With HSE06, we obtain for an interstitial Nb atom (Nbᵢ) in silicon (charge 0, spin 1/2, about C3v symmetry, nucleus: Si with 4 Si at 2.35 to 2.48 Å and 1 Nb at 2.74 Å, 2.74 Å from the atom with the most spin, mean of 3 alike) (remark: sensitive to the k-mesh; the isotropic part lacks core polarization) an isotropic ²⁹Si hyperfine coupling a of -7.99 MHz and an axial ²⁹Si hyperfine coupling b (A∥ = a + 2b) of -9.48 MHz.